## CdB2H8 [P42nm]
r²SCAN results
volume: 9.5 Å³/atom

## ScGaIn2O6 [R3]
GGA-PBEsol results
volume: 11.7 Å³/atom

## Zn2SSe [P3m1]
SevenNet-l3i5 (machine-learned potential) results
volume: 22.0 Å³/atom

## AlGa3N4 [Pm-3m]
MACE-MPA-0 (machine-learned potential) results
volume: 9.4 Å³/atom